Simulation summary

Task: estimate the r2SCAN+rVV10 result for C$_8$H$_{10}$BLiO$_{10}$ (space group P$\bar{1}$, No. 2).
Answer: band gap pressure coefficient -48.7 meV/GPa, computed band gap volume deformation potential 0.57 eV, computed slope of the minimum direct gap vs. ln(V/V$_0$) 0.67 eV and bulk modulus 11.8 GPa